First-principles data

a 6-atom Mo cluster on bare Si(100), with buckled dimers (p(2×2)), lowest form found, unreacted with the surface by DFT (PBEsol) (remark: the same calculation in r2SCAN+rVV10 missed its lab check; an atom lies within the surface; may include a change of the surface itself; the intact adatom is only metastable; rests on an intact structure that is metastable against reacting with the surface; a cluster reacted with the surface in this method; the heaped form may be barely stable, or a saddle; the flat form isn't level) → binding energy per atom against isolated adatoms (positive if bound) 0.36 eV, energy to detach one atom as an isolated adatom 0.50 eV
Ta_n cluster (n = 2) on silylated α-cristobalite SiO2(101) (OSiMe3 coverage 2.4 nm⁻², OH coverage 2.4 nm⁻²), most stable configuration found, no reaction with the surface by rev-vdW-DF2 (remark: the same calculation in r2SCAN+rVV10 missed its lab check; an atom lies within the surface; may include a change of the surface itself; rests on an intact structure that is metastable against reacting with the surface; the flat form isn't level) → binding energy per atom against isolated adatoms (positive if bound) 2.50 eV, energy to detach one atom as an isolated adatom 5.00 eV